Simulation summary

At the r²SCAN level, a dilute Cu impurity in TaAs (tantalum arsenide) (I41md) (remark: it replaces Ta; with a chemical potential of -0.93 eV for the replaced atom) shows a heat of solution from its element of 2.31 eV.
According to r²SCAN, a neutral missing oxygen atom in 6H-perovskite Ru2NdBa3O9 (P63/mmc) (site 6h at 0.51 0.02 0.25, O-rich) has a unrelaxed formation energy of 4.30 eV.
At the r2SCAN+rVV10 with HSE06 band edges level, a carbon atom occupying an oxygen lattice site in TlLiHPO3 (C2) (site 4c at 0.14 0.19 0.27) shows a transition level above valence band (+3/+2) of 0.69 eV, a transition level below conduction band (+3/+2) of 4.45 eV, a transition level above valence band (+2/+1) of 1.42 eV, a transition level below conduction band (+2/+1) of 3.72 eV, a transition level above valence band (+1/0) of 1.99 eV and a transition level below conduction band (+1/0) of 3.15 eV.
According to r2SCAN with HSE06 band edges, arsenic on the oxygen site in ZrCuSiAs-type ZnLaAsO (in the growth that favours it most) (remark: further charges may be stable) has a formation energy with Fermi level in mid gap of 4.16 eV.
At the PBE0 level, In on Hf's site next to La on Hf's site in monoclinic HfO2 (P21/c) (remark: the host may rearrange around In_Hf–La_Hf(0)) shows a transition level above valence band (0/-2) of 1.70 eV.
According to r²SCAN, cubic Pd3Np (1 1 1) (terminated by Pd3Np over Pd3Np) has an outer atoms move out from slab middle (Np) of 0.18 Å and an outer atoms move out from slab middle (Pd) of -0.07 Å.
According to r2SCAN+rVV10, the (1 0 0) face of strontium indium oxide (Sr3InO) (Pm-3m) (terminated by SrIn over Sr2O) has a work function of 2.91 eV.
At the r²SCAN level, ternary skutterudite Rh2Ge3Se3 (11-20) (R-3) (terminated by a half layer of Rh4Ge2Se2 over Ge2Se2) shows a calculated gap at face of 0.00 eV.
At the HSE level, the (10-2) surface of NH4AsO2 (P21/c) (ending in H over N, from the bulk band edges) shows an ionization energy of 5.36 eV.
At the r²SCAN level, the (110) surface of Ir3Sn7 (Im-3m) (ending in half a plane of Sn over Ir) shows a tensile surface stress averaged over directions of 1.6 N/m.
At the HSE level, Sc on Mg's site in Mg3Al2Si3O12 (Ia-3d) shows a transition level above valence band (+1/0) of 5.81 eV and a transition level below conduction band (+1/0) of 1.24 eV.
At the r²SCAN level, the (1 0 0) face of strontium calcium tin oxide (SrCaSn2O6) (Pmn21) (terminated by SrCaO2 over 2 O, from the bulk band edges) shows an electron affinity of 1.82 eV.
According to r2SCAN with HSE06 band edges, a lithium atom occupying a mercury lattice site in magnesium mercury sulfide (Mg3HgS4) (Pmn21) has an emission width at 300 K (electron capture at charge 0) of 0.53 eV.
At the RPA+ on HSE06's orbitals level, diffusion of selenium-site chlorine via selenium vacancies in zinc blende ZnSe (charge state +3) (remark: The guest and the vacancy have formal charges of one sign, so they may repel, and be kept together only by the definition; this method missed its lab check) shows a migration barrier (in all three dimensions) of 1.43 eV.
At the r2SCAN+U level, the (1 0 -1) face of strontium iron tantalum oxide (Sr2FeTaO6) (P21/c) (terminated by 2 O over O) shows an outer atoms move out from slab middle (O) of -0.33 Å.
At the r2SCAN+U level, the (1 1 0) face of gadolinium molybdenum oxide (GdMoO4) (I41/amd) (terminated by 2 O over GdMo) shows a surface energy of 0.77 J/m2.